Computed values

compound	method	remark	contact angle (CA) [degrees]
Rh (001) on rock salt-type TaN (001)	r²SCAN+rVV10	this method failed its lab check	62
Y (0001) on rock salt-type TaN (001)	r²SCAN+rVV10	this method failed its lab check	0